First-principles data

Ca₂(O₂)F₂ [C2/m] was studied in HSE06, where its calculated smallest direct gap equals 6.32 eV.
tetragonal BaSe₃(101) grown on trigonal MgI₂(0001) was studied in r2SCAN+rVV10 with HSE06 band edges, where its valence band step from MgI₂ to BaSe₃ equals 1.71 eV and its conduction band step from MgI₂ to BaSe₃ equals -0.569 eV.
Within r2SCAN+rVV10 with HSE06 band edges, orthorhombic Sb₂Se₃(100) grown on cubic La₂O₃(110) is found to have a valence band step from La₂O₃ to Sb₂Se₃ of 1.61 eV and a conduction band step from La₂O₃ to Sb₂Se₃ of -1.96 eV.
Within r2SCAN+rVV10, cubic VN(100) grown on cubic ZrOS(100) is found to have a shortest interatomic distance across the interface of 2.11 angstrom and an interface dipole Δ of 0.293 eV.
the GaN–a-Tm₀.₇Ta₀.₃O₁.₈ interface was studied in r2SCAN (remark: a learned potential made the glass), where its dielectric film density equals 8.70 g/cm^3 and its electronic contribution to the insulator's dielectric constant equals 3.88.
a cubic ScPt(110)/orthorhombic ScAlO₃(110) Schottky contact was studied in r2SCAN+rVV10 with HSE06 band edges (remark: this method failed a lab check: a barrier's change between two metals on one substrate), where its φBn equals 1.72 eV and its φBp equals 4.81 eV.
SnSe(100) (Pnma) grown on tetragonal Zr₃GeO₈(101) was studied in r2SCAN+rVV10, where its work of separation equals 0.872 J m-2, its shortest interatomic distance across the interface equals 2.22 angstrom and its interface dipole Δ equals 0.582 eV.
cubic K₂SnCl₆(110) grown on orthorhombic Rb₂S₅(001) was studied in r2SCAN+rVV10 with HSE06 band edges, where its valence band step from Rb₂S₅ to K₂SnCl₆ equals -3.03 eV and its conduction band step from Rb₂S₅ to K₂SnCl₆ equals -2.09 eV.
Pb(111) in contact with PbF₂(111) was studied in r2SCAN+rVV10 with HSE06 band edges, where its φBn equals 1.90 eV.
Within HSE06+SOC, the ZnO/Mg₀.₃₁₂₅Cd₀.₂₅Zn₀.₄₃₇₅O heterojunction, strained to ZnO (0001) (remark: this method failed a lab check: barrier for holes) is found to have a valence band step from Mg₀.₃₁₂₅Cd₀.₂₅Zn₀.₄₃₇₅O to ZnO of 0.190 eV.
Within HSE06 with spin-orbit coupling, Bi4Ta2O11 [P-1] is found to have a HSE06 Rashba fraction of the CBM spin texture of 0.00 %, a valley splitting energy at the top of the valence band with the HSE06 hybrid functional of 0.000 meV and a direct–fundamental bandgap difference ΔEg in HSE06 with SOC of 0.04 eV.
Within r2SCAN, MgNiSi2 [P21/m] is found to have a cell volume per atom of 14.7 Å3/atom.
Within r2SCAN+rVV10, cubic RuAl(100) grown on tetragonal BPO₄(100) is found to have a shortest interatomic distance across the interface of 1.89 angstrom and an interface dipole Δ of -0.745 eV.
Within r2SCAN+rVV10, cubic MgAl₂O₄(110) grown on tetragonal HgCdTe₂(100) [zincblende (110)] is found to have a work of separation of 0.487 J m-2, a shortest interatomic distance across the interface of 2.20 angstrom and an interface dipole Δ of -0.0949 eV.
Within r2SCAN+rVV10, cubic KI(100) grown on orthorhombic La₃TaO₇(100) is found to have a work of separation of 0.578 J m-2, a shortest interatomic distance across the interface of 2.42 angstrom and an interface dipole Δ of 1.99 eV.
Within r2SCAN+rVV10, Cr(110) in contact with Na₂O(111) (remark: this method failed a lab check: a work of adhesion's change between two substrates) is found to have a work of separation of 0.540 J m-2, a metal–substrate work of adhesion Wa (not exceeding 2σ_metal) of 0.543 J m-2 and a wetting angle θ of 146 degrees.